Task: estimate the r2SCAN+rVV10 result for normal spinel MgIn2O4.
Answer: modulus of rigidity 65 GPa and Young's modulus of elasticity 170 GPa

Q: What does r2SCAN give for Ca2FeIrO6 double perovskite?
A: The modulus of rigidity is 78 GPa and the Young's modulus of elasticity is 203 GPa.

Q: What does r2SCAN+rVV10 give for ordered Ga0.75Al0.25P (space group I-42m)?
A: The modulus of rigidity is 56 GPa and the Young's modulus of elasticity is 139 GPa.

Q: What does r2SCAN+rVV10 give for sphene (CaTiSiO5) (space group C2/c)?
A: The modulus of rigidity is 73 GPa and the Young's modulus of elasticity is 187 GPa.

Q: What does r2SCAN+rVV10 give for CaPd6Sn4 (space group P-6m2)?
A: The modulus of rigidity is 23 GPa and the Young's modulus of elasticity is 65 GPa.

Q: What does r2SCAN give for Cs2PaF7 (space group C2/c)?
A: The modulus of rigidity is 14 GPa and the Young's modulus of elasticity is 36 GPa.

Q: What does r2SCAN give for SrMg2Ag4 (space group I4/mmm)?
A: The modulus of rigidity is 22 GPa and the Young's modulus of elasticity is 59 GPa.

Q: What does r2SCAN give for LaThN2 (space group R-3m)?
A: The modulus of rigidity is 80 GPa and the Young's modulus of elasticity is 204 GPa.